First-principles data

## amorphous In-Ga-Zn oxide (In:Ga:Zn = 4:2:3), O atom (bonded to 2 In and 2 Zn; 3.13 Å from the defect) at an O vacancy (charge 0; the missing O was bonded to 1 In, 1 Ga and 1 Zn; nearest metals Ga at 1.6 Å, Zn at 1.7 Å, In at 2.3 Å, In at 3.0 Å and Zn at 3.1 Å)
LAK on r²SCAN geometries results
remark: such values missed their lab check; a learned potential made the glass
C_Q(¹⁷O): -2.70 MHz

## w-GaN:Gd with Gd at 8.33% of cation sites, (0001) film, equibiaxial strain -3%, one SQS realization (Ga$_{44}$Gd$_{4}$N$_{48}$), lowest unconstrained path found for polarization switching in 48 f.u.
r²SCAN+rVV10 results
remark: not checked against measurements
polarization reversal barrier: 107.8 meV per formula unit

## CH$_{3}$-covered Ru/Si-terminated RuSi(110) in the CsCl structure, simulation cell of 0.97 nm² in the surface plane
rev-vdW-DF2 results
WF at 10.3 per nm²: 4.14 eV
average Bader charge per adsorbate at a coverage of 10.3 nm⁻²: -0.53 e

## SrHfO$_{3}$ perovskite, (001) epilayer with -1% biaxial strain, sp. gr. P21/m, pseudocubic a ≤ b
PBEsol on r²SCAN+rVV10 geometries results
remark: not checked against measurements
a-axis Born effective charge averaged over the O atoms: -2.75 e
mean O BEC along b: -2.74 e
average Born effective charge of O along the c axis: -2.74 e

## bond scission of adsorbed CH$_{2}$CH that gives CH$_{2}$C* and H* on ruthenium (0001)
harmonic transition-state theory on rev-vdW-DF2 results
remark: this method missed its lab check on barriers
log10 k$_{fwd}$ (s⁻¹) at 200 °C: 12.7
log10 k$_{fwd}$ (s⁻¹) at 300 °C: 12.8
log10 k$_{fwd}$ (s⁻¹) at 400 °C: 12.9
log10 of the reverse reaction rate per site in s⁻¹ at unit coverages and 300 °C: 7.7

## molybdenum disilicide (I4/mmm), S$_{i}$ defect
r²SCAN + defect scattering theory results
remark: not checked against measurements; only the initial slope, as a whole at.% may add far less; may not be converged with the cell's size; a host atom left its site as it relaxed
orientationally averaged specific residual resistivity (dilute limit): 249 μΩ cm per at.%
a-axis residual resistivity per atomic percent in the dilute limit: 236 μΩ cm per at.%
out-of-plane (c-axis) residual resistivity per at.%, dilute limit: 276 μΩ cm per at.%

## gaseous AlF(NH2), name: amidofluoroaluminium
ωB97X-D3(BJ) results
interatomic distance d(Al-F): 1.664 Å
interatomic distance d(Al-N): 1.769 Å
angle F-Al-N: 117 degrees

## diplatinum silicide (I4/mmm), Pt-Si divacancy
r2SCAN results
remark: not checked against measurements
saddle-point volume minus initial-state volume for a basal-plane jump: -2.7 Å^3
Vineyard attempt frequency in the basal plane: 31 THz
magnitude of the imaginary frequency at the saddle point for basal-plane migration: 2.6 THz

## near-interface N dangling bond back-bonded to three Ga for Si$_{3}$N$_{4}$ on polar GaN faces, 0.8 Å into the GaN from interface 2, the N face, (000-1), of GaN against Si3N4, total charge 0, reaction: N-H + H′2 → N-H′ + HH′
RPBE + transition-state theory with a kT/h prefactor results
remark: one path at one site in one model; more than one step, with one saddle converged; not checked against measurements
decadic logarithm of the forward rate constant in 1/s, corrected for zero-point energy, at 125 °C: -3.7
decadic logarithm of the forward rate constant in 1/s, corrected for zero-point energy, at 400 °C: 3.3
decadic logarithm of the ZPVE-corrected rate constant of the reverse reaction in s⁻¹ at 125 °C: -3.7
decadic logarithm of the ZPVE-corrected rate constant of the reverse reaction in s⁻¹ at 400 °C: 3.3

## monoclinic HfO2 (P21/c), Zr on Hf's site next to interstitial N, charge -1, at a 3-fold site of O, C1 symmetry
HSE06 at r²SCAN's lattice results
d(N–O) at the defect: 1.479 Å

## dissociation of adsorbed SiIN(CH$_{3}$)$_{2}$ to adsorbed N(CH$_{3}$)$_{2}$ and SiI on Si-terminated TiSi(210) (lattice constants b < c < a)
optB88-vdW//rev-vdW-DF2 results
remark: not checked against measurements
surface reaction energy ΔE, each adsorbate in its own cell: 0.61 eV

## amorphous In-Ga-Zn-O (In:Ga:Zn = 3:1:2), Ga atom (neighbours O at 1.83, 1.84, 1.87 and 1.89 Å; nearest metal Ga at 2.78 Å), quenched sample no. 6, free of defects
LAK ΔSCF on r²SCAN geometries results
remark: not checked against measurements; a learned potential made the glass
gallium 2p core-level binding energy minus its mean value in the film without defects: 0.08 eV